Task: estimate the DFT (LDA) result for P42/nmc HfO2 with S replacing 1.56% of the anions (Hf32O63S supercell, cell shape and volume relaxed to zero stress) (remark: not checked against measurements; the tetragonal cell is distorted, and is tetragonal only on average).
Answer: shortest edge length of the pseudo-cubic unit cell 5.036 Å, intermediate pseudo-cubic cell parameter 5.046 Å and max(apc, bpc, cpc) 5.150 Å

Q: What does DFT (LDA) give for charge-compensated Lu-doped tetragonal HfO2 (P42/nmc) with Lu on 6.25% of cation sites and vacancies on 1.56% of O sites (Hf30Lu2O63 SQS supercell, one configuration, matched to the polar phase's (111) plane at -2% biaxial strain, own lowest-energy orientation) (remark: not checked against measurements; the tetragonal cell is distorted, and is tetragonal only on average)?
A: The shortest edge length of the pseudo-cubic unit cell is 5.002 Å, the intermediate pseudo-cubic cell parameter is 5.012 Å and the max(apc, bpc, cpc) is 5.105 Å.